{"compound": "TiCoGa2(001)", "space_group": "Cmcm", "system": "t_film = 6.2 Å", "method": "LDA", "mean density of states in a window of roughly ±0.2 eV centred on EF [states/eV per atom]": 0.765}
{"compound": "Sc8SnSb5", "space_group": "I-4", "method": "r²SCAN+rVV10+SOC", "mean density of states in a window of roughly ±0.4 eV centred on EF [states/eV per atom]": 0.921}
{"compound": "Ta8Pb", "space_group": "I4/mmm", "method": "SevenNet-0 (machine-learned potential)", "bulk modulus B [GPa]": 162}
{"compound": "spinel zinc gallate", "system": "substitutional Nb on the Zn site, 1 out of 4", "method": "HSE06", "remark": "doubtful: it includes the strain energy of another functional's geometry", "energy of substitution [eV]": 2.44}
{"compound": "Rh2Ni3(001)", "space_group": "Immm", "system": "t_film = 12.8 Å", "method": "PBEsol", "net magnetic moment μ [μ_B/atom]": 0.56}
{"compound": "Ca4Ga2Al", "space_group": "R-3m", "system": "neutral Ca vacancy (11-fold site), 28-atom cell, from the pure elements", "method": "PBEsol", "ΔEf [eV]": 1.38}
{"compound": "SmCuSi", "space_group": "P63/mmc", "method": "r²SCAN+SOC", "mean density of states in a window of roughly ±0.4 eV centred on EF [states/eV per atom]": 1.265, "max. atomic spin moment ms [Bohr magnetons]": 5.183, "max. abs. orbital moment on a single atom [Bohr magnetons]": 0.895}
{"compound": "MgSc2HfO6", "space_group": "R3", "system": "neutral Sc antisite on the Hf site, 40-atom supercell", "method": "HSE06", "theoretical largest gap near EF [eV]": 5.734, "theoretical ε(lowest unoccupied) − ε(highest occupied) [eV]": 0.461, "total magnetization of the cell [Bohr magnetons]": 1, "max. atomic spin moment ms [Bohr magnetons]": 0.217}
{"compound": "Ni2H", "space_group": "P-3m1", "system": "neutral Ni vacancy defect, Ni-rich case, periodic cell with 27 atoms", "method": "r²SCAN+rVV10", "ΔEf [eV]": 0.88}
{"compound": "MgCdZn3Te5(11-20)", "space_group": "R3m", "system": "t_film = 4.4 Å", "method": "HSE06", "electron affinity [eV]": 2.84}
{"compound": "cadmium chloride (CdCl2)", "space_group": "R-3m", "system": "two-dimensional (2D) nanosheet, 5L", "method": "HSE06@PBE", "electron affinity [eV]": 3.97}
{"compound": "TiAl2Cl8", "space_group": "C2/c", "system": "substitutional Ta on the Ti site, 1 out of 4", "method": "rVV10", "total magnetization of the cell [Bohr magnetons]": 9, "max. atomic spin moment ms [Bohr magnetons]": 1.784}
{"compound": "TiRhAs", "space_group": "Pnma", "method": "PBEsol", "remark": "doubtful: the average over energy may be far from the value at the Fermi level itself, and can even change the other way", "mean density of states in a window of roughly ±0.4 eV centred on EF [states/eV per atom]": 0.467}
{"compound": "ScCuOS(11-20)", "space_group": "R-3m", "system": "t_film = 3.6 Å", "method": "LDA", "E_vac − E_VBM [eV]": 5.17}
{"compound": "Ti5Ru", "space_group": "P63/mmc", "system": "(10-10) surface, 9.4 Å film", "method": "r2SCAN", "γ_surf [J/m2]": 1.74}
{"compound": "BaIr2GaSn", "space_group": "P4/nmm", "system": "neutral Sn antisite on the Ir site (4-fold site), 30-site supercell, all Δμ = 0 relative to the elemental phases", "method": "PET-MAD-S 1.6 (machine-learned potential)", "ΔEf [eV]": 0.43}